{"compound": "La2IrPd intermetallic", "space_group": "P2_1/m, no. 11", "system": "(010) face, film thickness 6.5 Å", "method": "PBEsol", "vacuum work function [eV]": 3.19}
{"compound": "V", "space_group": "Pm-3n, no. 223", "system": "(001) face, film thickness 6.5 Å", "method": "PBEsol", "vacuum work function [eV]": 4.38, "expt.": "V (Im-3m): work function 4.3 eV (bulk)"}
{"compound": "Zr3Au2In intermetallic", "space_group": "P4/mmm, no. 123", "system": "(110) face, film thickness 8.7 Å", "method": "PBEsol", "vacuum work function [eV]": 3.93}
{"compound": "KRuPb2O6 (potassium ruthenium lead oxide)", "space_group": "P2_1/c, no. 14", "system": "(010) face, film thickness 9.4 Å", "method": "r2SCAN", "remark": "doubtful", "vacuum work function [eV]": 5.06}
{"compound": "Fe2Co2Al intermetallic", "space_group": "R-3m, no. 166", "system": "(0001) face, film thickness 8.3 Å", "method": "PBEsol", "vacuum work function [eV]": 4.25}
{"compound": "ScHfZn2 intermetallic", "space_group": "Fm-3m, no. 225", "system": "(110) face, film thickness 6.9 Å", "method": "LDA", "vacuum work function [eV]": 3.71}
{"compound": "Y2BiTe", "space_group": "R-3m", "system": "(11-20) surface, 6.6 Å film", "method": "AM05", "vacuum work function [eV]": 3.15}
{"compound": "AgCuAl intermetallic", "space_group": "I4mm, no. 107", "system": "(100) face, film thickness 6.3 Å", "method": "PBEsol", "vacuum work function [eV]": 4.09}
{"compound": "ZrPdNiSn", "space_group": "F-43m", "system": "(110) surface, 6.8 Å film", "method": "r2SCAN", "vacuum work function [eV]": 4.14}
{"compound": "LaBr2 (lanthanum bromide)", "system": "Br-site Cl (ClBr) in a sheet, on 1 of 24 sublattice sites", "method": "r2SCAN", "remark": "doubtful: the cells may differ in a second way, such as a distortion that only some of them made, so their differences needn't come from the stated change", "vacuum work function [eV]": 4.00}
{"compound": "SnCoGe (tin cobalt germanide)", "space_group": "F-43m, no. 216", "system": "(110) face, film thickness 6.2 Å", "method": "HSE06", "remark": "doubtful", "vacuum work function [eV]": 4.66}
{"compound": "Zr5Ga3 intermetallic", "space_group": "I4/mcm, no. 140", "system": "(101) face, film thickness 9.5 Å", "method": "PBEsol", "vacuum work function [eV]": 3.76}